Calculated properties

Within HISS, the Li_{Ga}–H_{i} complex in beta-gallium oxide (on the Ga site with 4 O neighbours at a mean 1.84 Å, net spin 2 μB at charge +1 and 1 μB at charge 0) (remark: such barriers missed their lab check, and real ones can be far lower) is found to have a Marcus capture barrier (electron capture at charge +1) of 0.92 eV.